DFT results

Ni at the P site of monolayer black phosphorus (free-standing) by rev-vdW-DF2 (remark: such values missed their lab check) => transition level above valence band (0/-1) 0.57 eV, transition level below conduction band (0/-1) 0.21 eV, transition level relative to the vacuum level (0/-1) -4.58 eV
interstitial In in amorphous LaAlO<sub>3</sub>, averaged over the lowest-energy site in each cell by DD-PBE0 on r2SCAN geometries (remark: not checked against measurements; a learned potential made the glass) => transition level above valence band (+3/+1) 3.54 eV
gallium phosphide, point defect Mn<sub>i</sub> by DD-RSH-CAM (remark: a lower state may be missing; less sure for a partly filled d or f shell; this method missed its lab check) => transition level above valence band (+2/+1) 1.77 eV, transition level below conduction band (+2/+1) 0.54 eV, transition level above valence band (+1/0) 2.11 eV, transition level below conduction band (+1/0) 0.20 eV
As on Ga's site in free-standing monolayer GaS by HSE06 (remark: a charge is only barely stable; such values missed their lab check) => transition level above valence band (-1/-2) 3.15 eV, transition level below conduction band (-1/-2) 0.09 eV, transition level relative to the vacuum level (-1/-2) -3.63 eV
4H-silicon carbide, Sc<sub>Si</sub>–V<sub>C</sub> complex, hk configuration, C(h) and Si(k) sites, total magnetic moment 0 μ_B for q = -1 and 1 μ_B for q = -2 by DD-r2SCAN (remark: the spin is unsure) => transition level above valence band (-1/-2) 2.78 eV, transition level below conduction band (-1/-2) 0.72 eV
B-niobium pentoxide [C2/c, No. 15], point defect Sr<sub>Nb</sub> by DD-RSH-CAM => transition level above valence band (-1/-3) 2.45 eV, transition level below conduction band (-1/-3) 2.36 eV
rhombohedral lanthanum aluminate [R-3c, No. 167], point defect N<sub>i</sub> by HSE06 (remark: a lower state may be missing; r2SCAN misplaces the host's 4f levels; the host's gap may be too narrow; this method missed its lab check) => transition level above valence band (+3/+2) 1.22 eV, transition level below conduction band (+3/+2) 4.26 eV, transition level above valence band (+2/0) 1.83 eV, transition level below conduction band (+2/0) 3.65 eV, transition level above valence band (0/-1) 2.67 eV, transition level below conduction band (0/-1) 2.81 eV
rutile tin dioxide, point defect Rh<sub>Sn</sub>, N↑ − N↓ equivalent to 2 μB at q = +1 and 1 μB at q = 0 by HSE06 => transition level above valence band (+1/0) 0.93 eV, transition level below conduction band (+1/0) 1.93 eV